First-principles data

Zr5Te4(110) deposited on RuAl(100); r2SCAN+rVV10; work of separation (WoS) 3.08 J m⁻²; shortest interatomic distance across the interface 2.52 angstrom; contact potential difference Φ(Zr5Te4) − Φ(RuAl) -0.925 eV
MnPt(101) deposited on Sr3V2O8(0001); r2SCAN+rVV10 (remark: this method failed a lab check: work of separation); work of separation (WoS) 0.954 J m⁻²
I41md TaAs(101) on Ibam SiSe2(010), fit 2; r2SCAN+rVV10 (remark: this method failed a lab check: work of separation); work of separation (WoS) 0.464 J m⁻²
HoN(100) deposited on Si(100); r2SCAN+rVV10; work of separation (WoS) 1.39 J m⁻²; shortest interatomic distance across the interface 1.82 angstrom; interfacial dipole energy -2.05 eV